Calculated properties

Q: What does DFT-HSE06 give for B2 NiAl [Pm-3m] (+3% shear strain between [110] and [001])?
A: The density of states within about 0.2 eV of the Fermi energy is 0.299 states/eV per atom, the average Fermi velocity is 9.648 10⁵ m/s, the E_strain is 4.046 meV atom⁻¹ and the shearing stress (τ) is 3.675 GPa.

Task: estimate the DFT-HSE06 result for CuRu2NbW2 [P4mm, tetragonal].
Answer: calculated band gap 0.0 eV

Q: What does PBEsol+DMFT give for cubic FeSrO3 (+3% uniaxial strain along [001])?
A: The maximum PM-phase persistent d-shell moment is 3.716 μB and the largest equal-time local magnetic moment of any d shell is 3.882 μB.

Q: What does DFT-r2SCAN give for K3TeF [Pm-3m]?
A: The average electronic part of the relative permittivity is 3.352, the direction-averaged n(0) is 1.831 and the ne − no is 0.000.

Task: estimate the SevenNet-l3i5 (machine-learned potential) result for Mn3V2Si [R-3m, rhombohedral].
Answer: frequency of the lowest Γ-point optical mode (negative values denote imaginary frequencies) 77.30 1/cm

Q: What does DFT-HSE06 give for MgCaPH [R-3m, rhombohedral] (+2% biaxial strain in the (11-20) plane, other dimensions held) (remark: without LO-TO splitting)?
A: The maximum zone-center phonon frequency (no LO-TO splitting) is 1144 1/cm.

Q: What does DFT-PBEsol give for CsHI2 [I4/mcm, tetragonal]?
A: The mh* (harmonic average over directions) is 0.821 m_0, the VRH shear modulus G is 4.33 GPa, the Young's modulus (Voigt–Reuss–Hill average) is 11.22 GPa, the elastic modulus C11 is 15.27 GPa and the elastic modulus C12 is 8.21 GPa.

Task: estimate the DFT-r2SCAN result for TaSi2 [P4/nmm].
Answer: e-ph resistivity at room temperature (I ∥ ab) 18.13 micro-ohm cm, phonon-limited resistivity along the c axis at room temperature 30.75 micro-ohm cm, total EPC strength λ 0.339 and electron mean free path at room temperature 8.249 nm
Experiment gives TaSi2 (CrSi2 type, P6222) a resistivity of 40.1 μΩ cm (single crystal, in the basal plane, 298 K) and a resistivity of 20.2 μΩ cm (single crystal, along c, 298 K).